{"compound": "gaseous Sb(tBu)Cl2⁺", "system": "doublet, cation of: (tert-butyl)dichloroantimony", "method": "ωB97X-D3(BJ)", "Sb-C distance (center to ligand) [Å]": 2.453, "Sb-Cl distance (center to ligand) [Å]": 2.276, "smallest C-Sb-Cl angle [degrees]": 99, "largest C-Sb-Cl angle [degrees]": 100, "Cl-Sb-Cl angle [degrees]": 99}
{"compound": "Ir(111), with a quarter layer of O in fcc hollows (2×2)", "system": "Br atom (bonded to 3 Ir of the surface) of reacted TiBr4 (split into Br3Ti (on Ir and O) and Br (on Ir)), coverage 0.98 per nm²", "method": "r²SCAN ΔSCF on r²SCAN+rVV10 geometries", "remark": "its lab check passed, but had no case like this; other products may be lower", "core-level Br 3d5/2 binding energy (from the Fermi level, calibrated to one measured line) [eV]": 68.96}
{"compound": "B in place of Si at the coincidence-lattice heterointerface of C54 TiSi2(001) and N-terminated TiN(111)", "system": "on Si site 3.7 Å from the interface plane, solute coverage 1 atom/1.38 nm², coincidence of 7:19 surface cells, twist angle 4.2°, in-plane strain in TiN of -3.1% and -3.6%, axes ordered a < b < c", "method": "r2SCAN meta-GGA", "remark": "not checked against measurements; an idealized interface, with no sites tried inside the TiN; the solute relaxes over 1 Å off that site", "segregation energy from a substitutional site in bulk TiSi2 (negative if bound) [eV]": -1.81}
{"compound": "indium gallium zinc oxide", "system": "recoiling O atom, layered, Ga/Zn-ordered, axes b < a < c, PKA bonded to 1 Ga and 3 In, 182-atom supercell, 0 K, recoil ~3° off [-100], 28° from the closest bond direction, impact parameter 1.1 Å to the In atom 2.0 Å ahead, single trajectory, recoil energy 22.6 eV", "method": "r²SCAN molecular dynamics", "final distance of the struck atom from its site [Å]": 2.0}
{"compound": "the gas-phase oxidative addition Ru(CH2CHCH2)2 + CH3OH → RuH(CH2CHCH2)2(CH3O)", "method": "r²SCAN-D4//ωB97X-D3(BJ)", "remark": "the same calculation in ωB97M-V missed its lab check on transition metals' reaction enthalpies", "reaction enthalpy at 298 K [kJ/mol]": -73.1}
{"compound": "bilayer of H-MoSTe (Te-Mo-S from the bottom) on H-MoSTe (S-Mo-Te from the bottom) midway between AbA BcB and AbA CaC stacking", "system": "stacking listed bottom to top, anions in uppercase", "method": "optB86b-vdW", "remark": "not checked against measurements; sensitive to the choice of valence shells", "energy relative to AbA BcB stacking [meV per unit cell]": 14.82, "interlayer spacing between the facing atomic planes [Å]": 3.722}
{"compound": "Au", "space_group": "Fm-3m", "system": "interstitial He at the 1/2⟨110⟩ edge dislocation, Burgers vector 1/2⟨110⟩, line along ⟨112⟩, glide plane (111), one defect per 10.0 Å of line", "method": "DFT (PBEsol)", "remark": "the same calculation in r2SCAN missed its lab check in other metals", "binding energy to the dislocation (positive if they attract) [eV]": 1.24}
{"compound": "tetragonal germanium oxide", "system": "Os-on-Ge substitution, net spin moment: 2 μB for charge 0, 1 μB for charge -1", "method": "HSE06 hybrid DFT", "remark": "such values missed their lab check", "relaxation energy (charge 0, from the geometry of charge -1) [eV]": 0.74, "Huang Rhys factor (charge 0, from the geometry of charge -1)": 9.1, "effective phonon energy (charge 0, along the 0/-1 configuration coordinate) [meV]": 75, "relaxation energy (charge -1, from the geometry of charge 0) [eV]": 0.72, "Huang Rhys factor (charge -1, from the geometry of charge 0)": 8.9, "effective phonon energy (charge -1, along the 0/-1 configuration coordinate) [meV]": 73}
{"compound": "a Si dangling bond (backed by three O) near the interface of SiO2 on Si(001)", "system": "3.1 Å into the amorphous SiO2 from interface 1, total charge 0, reaction: Si-Cl + H2O → Si-OH + HCl", "method": "HSE06 hybrid DFT", "remark": "one path at one site in one model; the top is that of the reactants' approach, before the bond breaks; not checked against measurements", "energy of the transition state relative to the neutral passivated site alone and H2O in the gas [eV]": 0.74}
{"compound": "wurtzite aluminium nitride", "system": "Ge-on-Al substitution neighboring an Al vacancy defect, charge -1, spin 1/2, about Cs symmetry, nucleus: Al with 4 N at 1.87 to 1.93 Å, 1.87 Å from the atom with the most spin, mean of 2 alike", "method": "r²SCAN on HSE06 geometries", "quadrupole coupling eQVzz/h of ²⁷Al [MHz]": 6.53, "net spin on the atom (in its Voronoi cell) [electrons]": -0.004}
{"compound": "SiClF* → SiF* + Cl* elementary reaction on Si-terminated ZrSi2 ((021) facet, axes c < a < b)", "method": "rev-vdW-DF2", "remark": "the barrier may be too low, as DFT didn't follow the whole path; the saddle is mainly another motion than the bond's breaking", "Si-Cl distance in the transition state (breaking bond) [Å]": 2.28, "magnitude of the transition state's imaginary frequency (rigid slab) [cm-1]": 18, "net Bader charge on the adsorbate in the transition state [e]": -0.42, "zero-point correction to the forward barrier [eV]": -0.01}
{"compound": "thermal ALD of CuAl on Al/Cu-terminated η2-CuAl(001) (axes b < c < a) from [Cu(iPr-amd)]2, then AlH(CH3)2", "system": "doses: 10 Pa for 2 s then 100 Pa for 10 s, with 5 s purges, iPr-amd: N,N'-diisopropylacetamidinate", "method": "a mean-field microkinetic model on r²SCAN+rVV10//rev-vdW-DF2 (worse than guessing on published processes)", "remark": "this model missed its lab check; growth from the precursor alone may be false; the precursor already loosens a ligand as it lands; the model has no sink for the precursor's carbon, so any that stays limits growth; the cycles deposit an excess of the co-reactant's metal, off the film's composition, with solid Al4C3 favoured; the co-reactant alone keeps depositing its own metal", "net Al growth per cycle (200 °C) [atoms/nm²]": 300, "net Cu growth per cycle (200 °C) [atoms/nm²]": 0.89}
{"compound": "initially bare (110)-oriented rutile SnO2 after replacement of 1.6 × 10¹⁴ O atoms/cm² with 2 F per atom removed", "system": "surface area of 1.29 nm² per cell", "method": "r²SCAN+rVV10", "remark": "sensitive to the slab's thickness", "mean Bader charge before the modification (surface Sn bonded to 1 F of the added atoms) [e]": 2.55, "mean Bader charge after the modification (surface Sn bonded to 1 F of the added atoms) [e]": 2.63, "mean length of the intact back bonds to O before the modification (surface Sn bonded to 1 F of the added atoms) [Å]": 2.081, "mean length of the intact back bonds to O after the modification (surface Sn bonded to 1 F of the added atoms) [Å]": 2.066}
{"compound": "amorphous In-Ga-Zn oxide (In:Ga:Zn = 1:4:1)", "system": "O atom (bonded to 1 In and 2 Ga; 2.84 Å from the defect) at an O vacancy (charge 0; the missing O was bonded to 3 Ga; nearest metals Ga at 1.2 Å, Ga at 1.7 Å, Ga at 3.0 Å, Zn at 3.1 Å and Ga at 3.5 Å)", "method": "LAK on r²SCAN geometries", "remark": "such values missed their lab check; a learned potential made the glass", "quadrupole coupling C_Q of ¹⁷O [MHz]": 4.41}
{"compound": "amorphous GaZnO_x (Ga/Zn = 1/2)", "system": "Ga atom (bonded to 4 O; 3.81 Å from the defect) at an O vacancy holding one H (charge -1; as H on metal; the missing O was bonded to 1 Ga and 3 Zn; nearest metals Zn at 1.8 Å, Zn at 1.9 Å, Ga at 2.3 Å, Zn at 2.4 Å and Zn at 3.3 Å)", "method": "LAK on r²SCAN geometries", "remark": "such values missed their lab check; a learned potential made the glass; metals trap two of the electrons, and in HSE06 such forms are almost never as stable as charge +1; includes a lasting rearrangement of the glass; the sign means little, as η is near 1", "quadrupole coupling C_Q of ⁷¹Ga [MHz]": -11.0}
{"compound": "GaN (wurtzite), Li content 12.5% and Ti content 25% of cation sites", "system": "σ = 0, Ga30Ti12Li6N48 SQS (one configuration), lowest path found for P reversal of 48 f.u., no constraint on the path", "method": "r2SCAN meta-GGA", "remark": "not checked against measurements", "switching barrier [meV per formula unit]": 59.9}
{"compound": "monoclinic gallia", "system": "F-on-O substitution neighboring a Zn-on-Ga substitution, most favourable atomic arrangement for each defect charge", "method": "r2SCAN meta-GGA", "remark": "not checked against measurements", "relaxation volume (charge 0) [Å³]": 2.8, "slope of the formation energy with tensile biaxial strain in the (001) plane (charge 0) [meV/%]": -45, "slope of the formation energy with tensile strain under uniaxial stress along [100] (charge 0) [meV/%]": -1}
{"compound": "aqueous cleavage of the Si-Si bond of Si(OH)-Si at a corner of a ten-atom cage cut from silicon and capped with H, as on a (111) face (a cluster model of silicon) by F⁻ with NH4⁺", "system": "1 M pre-complexed etchant, +3 explicit H2O, associative route", "method": "r²SCAN-D4/SMD//B3LYP-D4", "remark": "this method missed its lab check; no saddle was found, so a constrained structure stands in for it", "Gibbs energy of the second transition state relative to the separated reactants (Si-Si breaks, 25 °C) [kJ/mol]": 64.9}
{"compound": "TaN", "space_group": "P-62m", "system": "Pt migration by the interstitial mechanism", "method": "RPBE on r²SCAN geometries", "remark": "not checked against measurements", "migration barrier (along [001]) [eV]": 2.99, "upper bound on the migration barrier (in all three dimensions) [eV]": 3.72, "energy of the true interstitial above the lowest form, where it takes a host atom's site [eV]": 1.80, "migration barrier as a true interstitial, never resting on a host atom's site [eV]": 1.83}
{"compound": "(2,4-dimethylpentadienyl)(ethylcyclopentadienyl)ruthenium adsorbed on bare α-MoO3(010)", "system": "associative (non-dissociative) adsorption at 0.77 nm⁻²", "method": "HSE06-D3//r²SCAN+rVV10", "remark": "not checked against measurements; the program warned about an electronic state; the gap nearly closes, so it's sensitive to the cell and method", "adsorption energy (negative if bound) [eV]": -0.84}
{"compound": "titanium monoaluminide", "space_group": "P4/mmm, No. 123", "system": "L1₀, constrained uniaxial strain normal to (001), lateral strains zero", "method": "r2SCAN meta-GGA", "remark": "run without spin, though a magnetic state lies lower at the highest stress", "stiffness of the softest long-wavelength acoustic wave (at 3% tensile strain) [GPa]": 36.0}
{"compound": "gas-phase dissociation Hf(SiH3)(NMe2)3⁻ → Hf(SiH3)(NMe2)2 + NMe2⁻", "method": "ωB97M-V//ωB97X-D3(BJ)", "remark": "not checked against measurements; the ion is at best metastable; a dipole-bound anion wouldn't show in this basis", "dissociation energy at 0 K [eV]": 3.74}
{"compound": "cubic boron monoarsenide", "system": "Li-on-B substitution", "method": "r²SCAN with HSE06 band edges", "remark": "a further charge may be stable", "highest stable charge [e]": 0.00, "lowest stable charge [e]": -2}
{"compound": "VN", "space_group": "P-6m2", "system": "interstitial Sn", "method": "optB86b-vdW on r²SCAN geometries", "remark": "not checked against measurements; it pushes an atom of V off its site", "solution energy (against bulk Sn) [eV]": 15.50}
{"compound": "a regular Si-O bond near the interface of amorphous Al2O3 on amorphous SiO2", "system": "0.4 Å into the amorphous Al2O3 from interface 1, total charge 0, reaction: Si-O + H2 → Si-H + H-O", "method": "r²SCAN+rVV10", "remark": "one path at one site in one model; more than one step, with one saddle converged; not checked against measurements", "forward barrier [eV]": 3.03, "reverse barrier [eV]": 2.18}
{"compound": "a free-standing (-101) film of 8 cation layers cut from monoclinic (P21/c) HfO2", "system": "with 3 NH3 taken up on each face per 35 Å² cell", "method": "r²SCAN+rVV10", "remark": "not checked against measurements", "spacing between cation layers 1 and 2 (counted from the surface, mean of both faces) [Å]": 1.889, "spacing between cation layers 2 and 3 (counted from the surface, mean of both faces) [Å]": 2.020, "spacing between cation layers 3 and 4 (counted from the surface, mean of both faces) [Å]": 1.982, "spacing between cation layers 4 and 5 (counted from the surface, mean of both faces) [Å]": 1.974}
{"compound": "alpha-Al2O3", "space_group": "R-3c", "system": "Ni on Al's site, charge -1, spin 1, about C3 symmetry, nucleus: Al with 6 O at 1.81 to 1.99 Å, 3.21 Å from the atom with the most spin, mean of 3 alike", "method": "HSE06 hybrid DFT", "remark": "the isotropic part lacks core polarization", "isotropic ²⁷Al hyperfine coupling a [MHz]": -0.74, "axial ²⁷Al hyperfine coupling b (A∥ = a + 2b) [MHz]": 0.53}
{"compound": "fcc Cu with Mg at its Σ7 (111) twist grain boundary", "system": "substituted for Cu, areal solute concentration 0.86 atoms/nm²", "method": "PBEsol + Landauer transport", "remark": "the same calculation in r2SCAN missed its lab check on pure metals' clean boundaries; the solute changed the boundary's structure; may not be converged", "specific resistance added to the clean boundary's [fΩ m²]": -0.003, "specific resistance [fΩ m²]": 0.102, "mean electron reflection probability [%]": 10.2, "Landauer conductance per area [×10¹⁵ S/m²]": 1.000}
{"compound": "Zn2SnO4 (P4122) with substitutional F_O on 1.56% of O sites, 7.7×10²⁰ /cm³", "system": "neutral periodic dopants (3 Zn, 1 Sn neighbours), undoped r2SCAN lattice, 1 site symmetry, no spin-orbit", "method": "r2SCAN meta-GGA", "remark": "not checked against measurements; another form is close in energy, and other methods may prefer it", "number of free electrons per dopant": 1}
{"compound": "non-crystalline Al2O3 on the (-201) plane of beta-phase Ga2O3", "system": "Ga atom (bonded to 1 H at 1.58 Å and 3 O at 1.88 to 1.93 Å; bonded to the added H; 0.2 Å into the β-Ga2O3 from the interface) at interstitial H (charge -1; 1.1 Å into the amorphous Al2O3 from the interface) in a stack", "method": "r²SCAN ΔSCF on HSE06 geometries", "remark": "atoms' shifts narrowly missed their lab check; one small model of the interface; the glass has partly ordered", "core-level Ga 2p binding-energy shift (relative to the mean line inside the β-Ga2O3 without the defect) [eV]": -0.99}
{"compound": "Zn segregated to the (21-31) twin boundary in hexagonal close-packed Ru", "system": "substituted for Ru, areal solute concentration 3.21 atoms/nm²", "method": "PBEsol + Landauer transport", "remark": "the same calculation in r2SCAN missed its lab check on pure metals' clean boundaries; may not be converged", "specific resistance added to the clean boundary's [fΩ m²]": 0.111, "specific resistance [fΩ m²]": 0.878, "mean electron reflection probability [%]": 57.0, "Landauer conductance per area [×10¹⁵ S/m²]": 0.6486}
{"compound": "gas-phase dissociation MoCl4(thf)2 → MoCl4(thf) + THF", "system": "thf: tetrahydrofuran", "method": "ωB97M-V//ωB97X-D3(BJ)", "remark": "not checked against measurements", "bond dissociation energy at 0 K [eV]": 0.79}